Simulation summary

[HSE] Mg₂Zr₃TiO₁₀ (space group Cm): formation energy = -3.3 eV/atom
[r²SCAN] Hf2SSe2Te (space group P3m1) (remark: doubtful: it includes the strain energy of another functional's geometry): formation energy = -1.5 eV/atom
[r²SCAN+D3(BJ)-ATM+SOC] Ti₃TaAl₂C₂ (space group P3m1): formation energy = -0.8 eV/atom
[GGA-PBEsol] Sc₃Rb₂CuO₆ (space group C2/m) (remark: doubtful: it relaxed to a cell whose proportions differ from the given one's by over 8%): formation energy = -2.5 eV/atom
[GGA-PBEsol] RbIF₆ (space group R3̄): formation energy = -2.0 eV/atom
[r²SCAN] SrCa₃Sb₄N₄ (space group Cm): formation energy = -0.7 eV/atom
[BLYP] ScRuNiAl (space group F4̄3m): formation energy = -0.7 eV/atom
[GGA-PBEsol] ScAgSe₂ (space group P3m1): formation energy = -1.1 eV/atom
[rVV10] ScFBrI (space group R3m): formation energy = -2.4 eV/atom
[vdW-DF2] MgCdZn2S4 (space group Amm2): formation energy = -1.1 eV/atom
[DFT-LDA] Zr₃TiO (space group Pm3̄m): formation energy = -1.3 eV/atom
[SevenNet-l3i5 (machine-learned potential)] NbVN₂ (space group Imm2): formation energy = -1.0 eV/atom